[BLYP] Hf1 Nb1 O4 (space group P-4m2), +0.75% uniaxial strain along [100]: V/N = 11.6 Å^3/atom
[PBE] Al3 Co1 Ni1 Ru1 (space group P3m1): ΔEf = -0.65 eV atom⁻¹